Computed values

sinoite (disilicon dinitride oxide), Co(Si)
functional: r²SCAN
distance between Co and its nearest neighbor O in the +1 charge state: 1.69 angstrom
displacement of Co from the lattice site in charge state +1: 0.07 angstrom
distance between Co and its nearest neighbor O in the 0 charge state: 1.79 angstrom
displacement of Co from the lattice site in charge state 0: 0.04 angstrom
distance between Co and its nearest neighbor O in the -1 charge state: 1.80 angstrom
displacement of Co from the lattice site in charge state -1: 0.09 angstrom

dehydrated a-SiO2 (strained, exposed Si sites, 1.4 free OH nm⁻²), surface Si atom (bonded to 3 O, and to F of the adsorbate; 1.5 Å below the adsorbate-free surface's top heavy atom) beside reacted XeF2 (split into FXe (on O) and F (on Si)), surface concentration Γ = 0.69 nm⁻²
functional: r²SCAN ΔSCF on r²SCAN+rVV10 geometries
remark: its lab check passed, but had no case like this; one small patch, and a learned potential made the glass; the surface is metastable, as it has a lower form; other products may be lower
Si 2p3/2 binding energy (referenced to the vacuum level of the adsorbate-free surface, calibrated to one measured line): 109.37 eV
Si 2p3/2 binding energy shift relative to the substrate peak: 0.56 eV
initial-state contribution to the Si 2p3/2 core-level shift relative to the substrate peak: 0.25 eV
Si 2p3/2 final-state shift vs. the substrate line: 0.31 eV

hydroxylated bixbyite In2O3(111), with 3.4 bridging OH per nm², after adsorbing 3.4 HF per nm², removal of one surface atom as InF3(g), 1.78 nm² cell
functional: RPBE//r²SCAN+rVV10
remark: not checked against measurements; a rebuilt layer, which a real surface needn't reach; an upper bound
removal energy of the most easily removed site found, with surface species providing any ligands: 3.12 eV

β-silicon nitride, Sb(Si), q = -1, Sb relaxed off-site to a vacancy–interstitial-like geometry, no electron–phonon scattering, defect density 1e20 cm⁻³, isotropic average
functional: HSE06 (partly with r²SCAN force constants) + T-matrix and Boltzmann transport
remark: the same calculation in r2SCAN missed its lab check on dopants that give free carriers; the defect's scattering is probably a little low; this method makes the pure crystal's conductivity far too high; a defect's relative effect may be much too large
relative reduction in κ_ph (300 K): 69 %

P at the Σ9 (221)[1-10] symmetric tilt grain boundary in fcc Ir, substituting on the most compressed Ir site, one solute atom per 0.89 nm²
functional: r²SCAN
remark: this method missed its lab check
segregation energy relative to a substitutional site in bulk Ir (negative = favorable segregation): -0.18 eV

porous low-k organosilicate glass (SiCOH) with two methyl groups per three Si atoms (simulated as Si27C18O45H54), one N2 molecule, single-cell bottleneck, center-to-nearest-atom distance 2.82 Å in the pristine glass, closest approach 2.87 Å between N and H, evaluated at the transition state
functional: r²SCAN+rVV10
remark: the glass is a bond-switching model; a lower path may be missing; the top is approximate, as no saddle converged
sum of the net Bader charges of the molecule's atoms: -0.01 e
bond length of the molecule: 1.112 angstrom
max. atomic displ. (host atoms): 0.11 angstrom
energy cost of deforming the glass: 0.00 eV

gallium nitride (GaN), Co(Ga), charge -1, spin 3/2, about C3v symmetry, nucleus: Ga with 4 N at 1.95 to 1.97 Å, 5.17 Å from the atom with the most spin
functional: DD-PBE0 on HSE06 geometries
C_Q(⁶⁹Ga): 5.86 MHz
spin density integrated over the atom's Voronoi cell: 0.001 electrons

TiO2 (anatase, 8 f.u.) with B on 1 of the Ti sites and 1 H in interstitial positions, stress-free P1 structure, lowest-energy arrangement identified, parent anatase axes, a ≤ b
functional: r²SCAN+rVV10
remark: not checked against measurements; the cell is polar, so this may be a frozen ferroelectric's response; includes local shifts around the defects
P_ion (formal charges): 25.9 μC/cm²

a-InGaO (In:Ga = 1:2), O atom (bonded to 3 Ga; 2.55 Å from the defect) at an O vacancy (charge +2; the missing O was bonded to 2 In and 2 Ga; nearest metals In at 2.1 Å, Ga at 2.4 Å, Ga at 2.5 Å, In at 2.5 Å and Ga at 3.6 Å)
functional: r²SCAN
remark: not checked against measurements; a learned potential made the glass; without the cell's charged background, about 0.2 eV higher per unit of positive charge; with the core hole its sign may differ
initial-state chemical shift of the O 1s binding energy from its mean in the defect-free film: 0.33 eV
initial-state O 1s core-level shift (CLS) from the same atom's binding energy in the pristine structure: 0.35 eV

Ti(NMe2)4 adsorbed on bare InP(110), molecular adsorption, coverage 0.68 nm⁻²
functional: r²SCAN+rVV10
min. d(Ti–P), adsorbate Ti to surface P: 2.93 angstrom
min. d(N–In), adsorbate N to surface In: 2.31 angstrom
largest change in d(Ti–N) from the free to the adsorbed molecule: 0.177 angstrom
largest change in d(C–N) from the free to the adsorbed molecule: 0.028 angstrom

polar orthorhombic (Pca21) HfO2 with Lu on 6.25% of the cation sites and compensating vacancies on 1.56% of the O sites, stress-free, one quasi-random Hf30Lu2O63 cell, uniform polarization reversal with oxygen crossing the cation planes, through Pbcm
functional: HSE06 on r²SCAN+rVV10 geometries
computed E_gap (at the transition state): 4.69 eV

a shorted capacitor of tetragonal (P42/nmc) ZrO2 (100) between Si-ended CoSi2(001) electrodes, 8 cation planes thick, clamped to the polar phase's lattice, pseudocubic indices, fourfold axis in the plane along the polar phase's long axis, fluorite-type CoSi2 strained to fit the film, abrupt single-domain model
functional: TASK on r²SCAN+rVV10 geometries
remark: the same calculation in HSE06 missed its lab check; the film's middle turned polar
mean of the top- and bottom-electrode barrier heights for electrons: 1.91 eV
Φ_Bp (mean of top and bottom interfaces): 3.19 eV

near-interface interstitial H atom in the pseudomorphic Al0.25Ga0.75N-on-GaN(0001) stack, 2.7 Å into the GaN from interface 1, the Ga face, (0001), of GaN against Al0.25Ga0.75N, bonded to 1 Ga + 1 N at charge +1, bonded to 3 Ga at charge -1
functional: HISS
remark: one site in one model; the same calculation in HSE06 missed its lab check
effective correlation energy U (negative for negative-U behavior), charge state 0: -1.84 eV

clean Co(0001) surface, etch step NF3(g) → 2 F (each on 3 Co) + NF (on 3 Co) (NF3 breaking its N-F bond), A = 0.84 nm² per surface cell
functional: RPBE//r²SCAN+rVV10
remark: not checked against measurements
intrinsic activation energy (relative to the adsorbed reactant): 0.02 eV
ΔE_TS (relative to the separated reactants): 0.39 eV
backward reaction barrier: 4.91 eV
overall barrier (largest rise from any state to a later one): 0.39 eV

a-InGaZnO (In:Ga:Zn = 1:2:1), In atom (neighbours O at 2.09, 2.10, 2.13 and 2.22 Å; H at 2.23 Å; nearest metal Ga at 2.76 Å; 1.84 Å from the defect) at an O vacancy holding one H (charge 0; as H on metal; the missing O was bonded to 1 In, 2 Ga and 1 Zn; nearest metals Ga at 1.7 Å, In at 1.8 Å, Ga at 2.1 Å, Zn at 2.6 Å and Zn at 3.6 Å)
functional: HSE06 on r²SCAN geometries
remark: not checked against measurements; a learned potential made the glass; this method's Ga and In couplings were 30 to 70% too small in two measured radicals; the isotropic part lacks core polarization; this form is never the stable one in HSE06
¹¹⁵In hyperfine tensor average (A_xx + A_yy + A_zz)/3: 1470 MHz
smallest-magnitude eigenvalue of the In-115 hyperfine matrix: 1397 MHz
principal ¹¹⁵In hyperfine coupling constant of intermediate magnitude: 1402 MHz
strongest principal hyperfine coupling to the indium-115 nucleus: 1610 MHz

tantalum (Ta) [Im-3m], strained along the (111) plane normal, no lateral cell relaxation
functional: RPBE
remark: not checked against measurements; in r2SCAN an instability sets in before the peak
uniaxial-strain ideal strength σ_ideal at the first Cauchy stress maximum: 33.0 GPa
engineering tensile strain at peak stress: 42 %